Formula	Symmetry	Theory	Result
Cu4TlSe3	P4/mmm	r²SCAN	reflectivity (450 nm) 34 %; reflectivity (550 nm) 30 %; reflectivity (633 nm) 34 %; reflectivity (650 nm) 34 %
ScZr2Ga2	P4/mbm	r²SCAN	cell volume per atom 20.0 Å3/atom
AuPdLa	P-62m	r²SCAN	λ_dip (reflectance) 480 nm; reflectance at the dip 38 %
CuN4O10	P21/m	r2SCAN+rVV10	B/G 1.87; longitudinal sound velocity vL 4.10 km s⁻¹; shear sound velocity 2.29 km s⁻¹; average acoustic velocity 2.55 km s⁻¹; T_Debye 336 K; κph,min 0.95 W m⁻¹ K⁻¹
Ga2AgCu2Sc	P-3m1	r²SCAN	plasma energy 5.40 eV; rms band velocity at the Fermi level 6.27 ×10⁵ m/s; ρ·λ 11.4 ×10⁻¹⁶ Ω m²; min. plasma freq. 5.21 eV; maximum plasma frequency 5.76 eV; product of resistivity and electron mean free path along the most favourable axis 11.2 ×10⁻¹⁶ Ω m²
Ru2TiY	P4/mmm	r²SCAN	stiffness coefficient c11 305 GPa; stiffness coefficient c12 83.9 GPa; stiffness coefficient c13 101 GPa; stiffness coefficient c33 280 GPa; stiffness coefficient c44 52.5 GPa; stiffness coefficient c66 48.0 GPa
RhNi3Se4	P-43m	r²SCAN	ΔHf -0.29 eV/atom
B2 PdSc	-	r²SCAN	reflectivity (450 nm) 21 %; reflectivity (550 nm) 41 %; reflectivity (633 nm) 60 %; reflectivity (650 nm) 63 %